Calculated properties

* OH-terminated α-cristobalite SiO2(101) with 4.9 single Si-OH groups per nm², band of the bend of OH bonded to Hf and Si (the lower in wavenumber of 2 such; one mode per cell) at the reacting site before the step Hf-O-H* + ZnEt2 → Hf-O-ZnEt* + C2H6 (earlier: HfCl4 binds at O-H and loses Cl as HCl, then H2O replaces the grafted group's Cl with OH, releasing HCl (three times)), 1.6 nm² cell: rev-vdW-DF2 (remark: not checked against measurements; less sure, as it couples to atoms that were held) infrared intensity (per cell, field normal to the surface) 27 km/mol
* amorphous In-Zn-O with In:Zn = 1:3, O atom (bonded to 1 In and 2 Zn; to 1 In and 3 Zn without the defect; 3.01 Å from the defect) at an O vacancy holding one H (charge +1; as H on metal; the missing O was bonded to 1 In and 3 Zn; nearest metals In at 1.8 Å, Zn at 2.1 Å, Zn at 2.2 Å, Zn at 2.2 Å and In at 3.3 Å): DFT (r2SCAN) (remark: not checked against measurements; a learned potential made the glass; without the cell's charged background, about 0.2 eV higher per unit of positive charge; with the core hole its sign may differ) initial-state O 1s binding-energy shift (relative to its element's mean in the defect-free film) 0.04 eV, initial-state O 1s binding-energy shift (relative to the same atom without the defect) 0.11 eV
* reaction Hf(CH3O)(MeCp)2(CH3)* → Hf(MeCp)2(CH3)* + CH3O* on Si-terminated HfSi(210) (axes b < c < a): harmonic transition-state theory on RPBE//rev-vdW-DF2 (remark: DFT didn't follow the whole path) log10 of the backward rate constant in s⁻¹ (300 °C, per site at unit coverages) 5.7, log10 of the reaction probability per collision from the gas (300 °C) -15.9
* β-Si3N4(0001) surface terminated with 6.0 NH2 and 6.0 NH per nm², band of the N-H stretch of weakly hydrogen-bonded NH bonded to two Si (one mode per cell) at the reacting site after the step N-H* + N-HfCl3* → (N)2HfCl2* + HCl (earlier: HfCl4 binds at N-H and loses Cl as HCl), 1.5 nm² cell: DFT (PBEsol) (remark: not checked against measurements; another conformer than in r2SCAN+rVV10; the product may have lower forms; rough, from few k-points) infrared intensity (per cell, summed over both in-plane directions) 210 km/mol
* amorphous oxide with a metal composition of In:Ga:Zn = 1:3:2, O atom (of a hydroxyl; neighbours Zn at 2.01 Å (which has 4 O), In at 2.21 Å (5 O), Zn at 2.23 Å (4 O); H at 0.971 Å; 0.97 Å from the defect) at interstitial H (charge +1; as a hydroxyl; nearest metals Zn at 2.4 Å, In at 2.5 Å, Zn at 2.6 Å, Ga at 2.8 Å and Zn at 3.5 Å), 1 eV broadening, energy scale calibrated to ZnO's measured peak: LAK with a full core hole on r2SCAN geometries (remark: not checked against measurements; a learned potential made the glass) peak cross-section of the O K-edge absorption (1st of 3 peaks) 1.35 Mb, peak cross-section of the O K-edge absorption (2nd of 3 peaks) 0.67 Mb, peak cross-section of the O K-edge absorption (3rd of 3 peaks) 0.68 Mb
* the aqueous cleavage of the Si-O bond of Si(CH3)F2-OSiH3 (a cluster model of a low-k organosilicate) by water, 3 further explicit waters, in pure water, an alternative to the lowest path found, associative path: ωB97M-V/C-PCM//B3LYP-D4 (remark: this method missed its lab check) Gibbs energy barrier at 25 °C (largest rise from the reactants or any minimum reached first) 87.5 kJ/mol
* substitutional Cu on the Co site at the coincidence-site interface of Si-terminated CoSi2(111) and Si-terminated 3C-SiC(111), one solute atom per 1.10 nm², matched at 9:13 surface cells, rotated by 13.9°, SiC strained by 1.5% and 1.5%: DFT (PBEsol) (remark: the same calculation in r2SCAN missed its lab check; an idealized interface, with no sites tried inside the SiC) Rice-Wang change in the work of separation per solute atom (negative if embrittling) (solute on the CoSi2 fracture surface) -0.33 eV
* slab of hexagonal wurtzite Al0.67Sc0.33N(0001) in contact on both sides with the (0001) surface of short-circuited ruthenium electrodes, 8 cation planes thick, ordered alloy with zigzag chains of the rarer cation, hcp Ru strained to fit the film, abrupt single-domain model, with 2/3 N added for each outermost cation at its top interface, at the bottom electrode: PBEsol with a finer k-mesh on r2SCAN+rVV10 geometries (remark: the same calculation in r2SCAN+rVV10 missed its lab check; includes any change in the interface's bonding) change in the electron barrier on polarization switching (pointing away from the electrode minus toward it) -0.16 eV
* B4 ZnO, (Cu_Zn + V_Zn) complex, net spin 3 μB at charge 0 and 2 μB at charge -1: DD-r2SCAN (remark: a lower electronic state was found; such values missed their lab check) vertical emission energy if radiative (electron capture at charge 0) 1.09 eV, vertical photoionization energy (electron release from charge -1) 2.84 eV, vertical emission energy if radiative (hole capture at charge -1) 0.51 eV, vertical photoionization energy (hole release from charge 0) 2.26 eV
* amorphous oxide with a metal composition of In:Ga:Zn = 5:1:3, In atom (neighbours O at 2.14, 2.14, 2.14, 2.26, 2.33 and 2.45 Å; nearest metal Zn at 3.06 Å; 2.08 Å from the defect) at an O vacancy (charge +2; the missing O was bonded to 2 In and 2 Zn; nearest metals In at 2.1 Å, Zn at 2.4 Å, In at 2.5 Å, Zn at 2.7 Å and Zn at 2.9 Å): DFT (r2SCAN) (remark: not checked against measurements; a learned potential made the glass; includes a lasting rearrangement of the glass; without the cell's charged background, about 0.2 eV higher per unit of positive charge; with the core hole its sign may differ) initial-state In 1s binding-energy shift (relative to its element's mean in the defect-free film) 0.36 eV, initial-state In 1s binding-energy shift (relative to the same atom without the defect) 0.40 eV
* isolated slab with 6 metal-atom layers built from bulk P42/nmc HfO2 in the (101) orientation, indexed on a 3.6 × 3.6 × 5.2 Å cell, with 2 H2O taken up on each face, doped with 2 Al for Hf and 1 O vacancy per 45 Å² cell, dopants in the outermost cation layer at the face with the lower vacuum level before doping: one-shot HSE06 on r2SCAN+rVV10 orbitals and geometries (remark: not checked against measurements; includes the doped film's leaving its phase; sensitive to the arrangement of H; the k-mesh can miss a band edge) ionisation energy (face with the higher vacuum level before doping) 7.72 eV, ionisation energy (face with the lower vacuum level before doping) 5.75 eV, electron affinity (face with the higher vacuum level before doping) 2.96 eV, electron affinity (face with the lower vacuum level before doping) 0.98 eV, calculated band gap (counting any surface states) 4.77 eV
* polar orthorhombic (Pca21) ZrO2 with Y on 12.5% of the cation sites, Ge on 6.25% of the cation sites and compensating vacancies on 3.12% of the O sites, stress-free, one quasi-random Zr26Y4Ge2O62 cell: HSE06 on r2SCAN+rVV10 geometries (remark: not checked against measurements; the polar phase is strongly distorted) calculated band gap (counting any defect levels) 5.30 eV